Simulation summary

Calculations on In3C [P-3m1] with r²SCAN yield a formation energy from the elements of 0.63 eV atom⁻¹. With r²SCAN, we obtain for Ba2Zn3Se5 [I4/mmm] (remark: the magnetic order is undecided) a largest atom-resolved magnetic moment of 0.15 μB, a magnetization of 0.01 T, a modulus of the electron spin polarization P(E_F) of 80 % and a magnetic energy difference ΔE = E_other − E_FM (lowest-energy other order) of 0.0 meV per magnetic atom. Calculations on SrFe2O5 [R-3m] with r2SCAN+U yield a cell volume per atom of 10.9 Å³/atom. In the lab, K2SiO3 (orthorhombic) shows a density of 2.417 g/cm³. Calculations on K2SiO3 [Cmcm] with r²SCAN yield a mass density of 2.59 g/cm3, a decomposition energy ΔE_d (compound minus competing phases) of 20 meV atom⁻¹ and a cohesive energy E_c of 5.00 eV atom⁻¹. With r²SCAN, we obtain for Cs4(CN)Cl3 [Aem2] a calculated E_gap of 5.34 eV. Calculations on Ti2MoCr [Cmmm] with r²SCAN yield a mass density of 6.41 g/cm3, a decomposition energy ΔE_d (compound minus competing phases) of 117 meV atom⁻¹, a cohesive energy E_c of 4.57 eV atom⁻¹ and a D(E_F) of 1.23 per eV per atom. Calculations on Co2Ni2PdAs [Cmcm] with PBEsol yield a formation energy from the elements of -0.16 eV atom⁻¹. With r2SCAN+rVV10, we obtain for Sn2VO3(BO3) [Pc] (remark: the magnetic order is undecided) a net magnetization of 0.19 Bohr magnetons per atom.